First-principles data

Q: What does HISS give for the (110) surface of tetragonal TaAuAg intermetallic (space group P4/nmm) (6.0 Å thick film)?
A: The calculated band gap is 0.00 eV.

Q: What does HSE give for Zr4PtCu (space group P4/mmm)?
A: The calculated band gap is 0.00 eV.

Task: estimate the HSE result for a (101) film of Ti3Ir2Pt (about 11 Å thick ({301} on the underlying tetragonal axes), with Ni for the outermost Ir).
Answer: calculated band gap 0.00 eV

Task: estimate the MS0 result for the (100) surface of tetragonal SrHfPt intermetallic (space group P4/nmm) (9.3 Å thick film).
Answer: calculated band gap 0.00 eV